First-principles data

With transition-state theory on HSE06-D3(BJ)//r2SCAN+rVV10 with a CCSD(T) cluster correction, we obtain for the etch step (*Si)SiCl3 + Cl(g) → *Si• + SiCl4(g) (Cl• breaking the last Si-Si back bond; once the site has reacted with 2 Cl2) on Si(100)-(2×1), with one Cl on each dimer atom (1.18 nm² cell) (remark: this method missed its lab check on barriers; includes the strain of a crowded layer; semilocal DFT tends to lower or remove radicals' barriers; without the halogen atom's spin-orbit coupling) a log10 of the rate of crossing the barrier in s⁻¹ (from the gas at 1 Torr, per free site, 25 °C) of -4.0, a log10 of the rate of crossing the barrier in s⁻¹ (from the gas at 1 Torr, per free site, 250 °C) of -0.4 and a log10 of the rate of crossing the barrier in s⁻¹ (from the gas at 1 Torr, per free site, 600 °C) of 1.5.

Calculations on the etch step (*O)3Ge(OH) + HF(g) → (*O)3GeF + H2O(g) (HF replacing OH; Ge in place of the reacting Si atom) on α-cristobalite SiO2(101) with 4.9 single silanols per nm² (1.63 nm² cell) with transition-state theory on r2SCAN+rVV10 (remark: this method missed its lab check on barriers) yield a log10 of the rate of crossing the barrier in s⁻¹ (from the gas at 1 Torr, per free site, 250 °C) of 0.4, a log10 of the rate of crossing the barrier in s⁻¹ (from the gas at 1 Torr, per free site, 600 °C) of 1.2, a log10 of the rate constant of crossing the barrier in s⁻¹ (from the adsorbed state, 25 °C) of -1.1, a log10 of the rate constant of crossing the barrier in s⁻¹ (from the adsorbed state, 250 °C) of 4.7 and a log10 of the rate constant of crossing the barrier in s⁻¹ (from the adsorbed state, 600 °C) of 7.8.

Calculations on the reaction GeCl4(g) → GeCl3* + Cl* (dissociative adsorption) at neighbouring atoms of two dimers in one row (bare Ge and bare Ge) on otherwise hydrogen-covered silicon (001)-(2×1) surface (2.36 nm² cell) with transition-state theory on RPBE//r2SCAN+rVV10 (remark: r2SCAN+rVV10 missed its lab check on barriers; a lower path may exist) yield a log10 of the rate of crossing the barrier in s⁻¹ (from the gas at 1 Torr, per free site, 400 °C) of -3.4, a log10 of the rate of crossing the barrier in s⁻¹ (from the gas at 1 Torr, per free site, 600 °C) of -2.1, a log10 of the rate of crossing the barrier in s⁻¹ (from the gas at 1 Torr, per free site, 800 °C) of -1.3 and a log10 of the rate of crossing the barrier in s⁻¹ (from the gas at 1 Torr, per free site, 1000 °C) of -0.7.